Compound  Symmetry  System  Theory  Remark  Result
amorphous Ta2O5 with 4.7×10¹⁴ OH/cm²  -  reaction O-H* + MoO2Cl2 → O-MoO2Cl* + HCl at a full inhibitor layer of butylphosphonic acid (bound by BuPO3H2 + OH* → PC4H10O3* + H2O; 4.7 per nm²), less one molecule per cell,, 1.27 nm² surface unit cell, gas-phase pressure of 10 Pa  transition-state theory on optB88-vdW//r²SCAN+rVV10  not checked against measurements; one patch of a glass that a learned potential made; the reference layer relaxed to a lower form; the slab has a lower form; with estimated vibrations  log10 of the net turnover frequency in s⁻¹ at 250 °C, neglecting competing reactions -7.6; log10 of the net turnover frequency in s⁻¹ at 400 °C, neglecting competing reactions -6.1; log10 of the net turnover frequency in s⁻¹ at 550 °C, neglecting competing reactions -5.1
Al  Fm-3m, No. 225  cleavage along a (111) plane doped with S at Al sites, 1 S per 4 primitive in-plane unit cells (planar density 3.63 × 10¹⁴ cm⁻²), electrically neutral cell, fracture plane between layers initially 2.30 Å apart  r²SCAN+rVV10 on r²SCAN geometries  not checked against measurements  relaxed work of separation W_sep (both surfaces combined) 1.225 J m⁻²
amorphous InGaZnO4 of low density (4.75 g/cm³)  -  O atom (neighbours Zn at 1.85 Å (which has 3 O), Ga at 1.86 Å (4 O), In at 2.19 Å (5 O)), defect-free, quenched sample 1, 1 eV broadening, energy scale calibrated to ZnO's measured peak  r²SCAN with half a core hole  such values missed their lab check; a learned potential made the glass  E_onset (O K-edge, σ = 0.25 Mb) 531.90 eV; E_centroid (O K-edge XAS, 528–548 eV) 538.97 eV; E_peak (O K-edge XAS, peak 1 of 5) 533.6 eV; O K-edge NEXAFS peak energy (2nd peak out of 5) 535.7 eV; O K-edge absorption peak energy (3rd of 5 peaks) 538.7 eV; O K-edge XANES peak energy (peak 4 of 5) 541.3 eV
CsCl-type RuAl(110) exposed to 8.0 hydrogen atoms per nm², deposited randomly, post-deposition annealed  -  ensemble average over 2 supercells, each 101 Å² in surface area  r2SCAN  -  mean interatomic distance of bonded Ru–H pairs linking added atoms and substrate 1.81 angstrom
one Ir atom on free-standing monolayer 1T-HfSe2 with one Se vacancy in the upper face  -  -  HSE06+rVV10 on r²SCAN+rVV10 geometries  the same calculation in r2SCAN+rVV10 missed its lab check  E_sheet + E_free atom − E_sheet+atom at the most stable site 6.90 eV; energy of the lowest-energy site referenced to the adatom on the pristine sheet -2.12 eV
Si  -  C-Sb pair (C(i)–Sb(Si)), charge +1, Cs symmetry, local vibrational mode: the highest of 3  HSE06 at r²SCAN's lattice  -  harmonic vibrational frequency (64-site supercell, single k-point) 1012 1/cm
bare GaN(10-10)  -  C atom (in C5H7O2; bonded to O and 2 C; one of 2 alike) of reacted acetylacetone (enol) (split into C5H7O2 (on Ga) and H (on N)), coverage 1.01 per nm²  PBEsol ΔSCF on r²SCAN+rVV10 geometries  not checked against measurements; other products may be lower; less sure, as electrons probably drifted into a level that the hole pulls down  EB(C 1s) − EB(C 1s of Hacac gas, site bonded to O and 2 C with heavy atoms at 1.31, 1.38 and 1.49 Å) -1.03 eV
hydroxylated α-Al2O3(0001) surface (15.3 bridging OH nm⁻²)  -  reaction O-H* + SiH2I2 → O-SiH2I* + HI (first ligand exchange), 1.37 nm² surface cell  r²SCAN+rVV10  the saddle covers only part of the step  zero-point correction to the activation barrier (from an intermediate) -0.10 eV; zero-point energy correction to the transition-state energy relative to the separated reactants 0.03 eV
organosilicate glass (SiCOH) with CH3/Si = 2/3 (Si27C18O45H54 model)  -  one triplet O2 molecule, at the saddle point of the hop through one cell's limiting aperture, centered 1.9 Å from the closest atom of the undeformed glass, nearest contact O–H 2.31 Å  r²SCAN+rVV10  the glass is a bond-switching model; the search can miss sites where the gas takes an electron or reacts; the gas only turns or shifts at the saddle; the top is approximate, as no saddle converged  rigid-host harmonic ω_max of the guest 1630 1/cm; 2nd highest guest harmonic frequency in the frozen-host approximation 130 1/cm; 3rd highest harmonic frequency of the guest (host atoms fixed) 110 1/cm; 4th highest harmonic frequency from the guest-only partial Hessian 100 1/cm; 5th highest harmonic frequency from the guest-only partial Hessian 80 1/cm
wurtzite-type AlN with calcium substituted on 16.7% and hafnium on 16.7% of the cation sites  -  film orientation (0001), -2% biaxial strain, single quasi-random Al32Ca8Hf8N48 supercell, mono-domain  r²SCAN+rVV10  not checked against measurements  elastic tensor component C11 286 GPa; elastic tensor component C12 142 GPa; elastic tensor component C13 123 GPa; elastic tensor component C33 265 GPa; elastic tensor component C44 70 GPa
Si (Fd-3m) with Te on 3.12% of the Si sites (1.5×10²¹ cm⁻³)  -  periodic array of neutral dopants, at the undoped r2SCAN lattice, no spin-orbit coupling  TASK on r²SCAN geometries  the same calculation in HSE06 missed its lab check  electron optical mass (pristine host, rigid-band model, same carrier concentration) 0.363 m₀; unscreened plasma frequency ħω_p (rigid-band model of the undoped host, same electron density) 3.43 eV
layered hexagonal (held flat) ZnO with In on 4.17% of the cation sites and compensating vacancies on 2.08% of the cation sites  -  stress-free, one quasi-random Zn45In2O48 cell  HSE06 on r²SCAN+rVV10 geometries  not checked against measurements  VBM relative to wurtzite, aligned at the anions -0.25 eV; E_CBM − E_CBM(wurtzite), aligned at the anions 0.05 eV
Ga2O3 (amorphous)  -  O atom (bonded to 3 Ga; 3.75 Å from the defect) at interstitial H (charge +1; as a hydroxyl; nearest metals Ga at 2.4 Å, Ga at 2.5 Å, Ga at 2.6 Å, Ga at 2.6 Å and Ga at 2.7 Å)  r2SCAN  not checked against measurements; a learned potential made the glass; without the cell's charged background, about 0.2 eV higher per unit of positive charge; with the core hole its sign may differ  O 1s binding energy shift without final-state effects, relative to the O average in the defect-free film -0.04 eV; initial-state O 1s core-level binding energy shift relative to the same atom in the defect-free structure -0.02 eV
Sb_5 cluster on monolayer WS2  -  lowest-energy flat-lying configuration  r²SCAN+rVV10  -  d_min(Sb-Sb) in the cluster 2.67 angstrom; minimum distance to surface S atoms 3.54 angstrom; total Bader charge of the cluster 0.15 e; ms of the cluster (Hirshfeld, net) 0.9 Bohr magnetons; adhesion energy of the cluster to the support, without cluster relaxation energy (positive = attractive) 0.87 eV
amorphous In-Ga-Zn oxide (In:Ga:Zn = 3:1:2)  -  defect-free  LAK on r²SCAN geometries  such values missed their lab check; a learned potential made the glass  mean size of the quadrupole coupling C_Q of ⁶⁷Zn (highest of 7 quenched samples) 24.4 MHz; scatter (1σ) of the mean size of the quadrupole coupling C_Q of ⁶⁷Zn (over 7 quenched samples) 2.0 MHz; mean size of the quadrupole coupling C_Q of ⁷¹Ga (mean over 7 quenched samples) 15.5 MHz; mean size of the quadrupole coupling C_Q of ⁷¹Ga (lowest of 7 quenched samples) 12.5 MHz; mean size of the quadrupole coupling C_Q of ⁷¹Ga (highest of 7 quenched samples) 17.8 MHz; scatter (1σ) of the mean size of the quadrupole coupling C_Q of ⁷¹Ga (over 7 quenched samples) 1.9 MHz
elementary step COOH* + * → CO2* + H* on Co(0001)  -  -  harmonic transition-state theory on r²SCAN+rVV10//rev-vdW-DF2  the same calculation in rev-vdW-DF2 missed its lab check on barriers  log10(kf/s⁻¹) at 200 °C 3.1; log10(kf/s⁻¹) at 300 °C 5.0; log10(kf/s⁻¹) at 400 °C 6.3; common logarithm of the rate constant of the back reaction in s⁻¹ per site, at 300 °C and unit coverages 1.0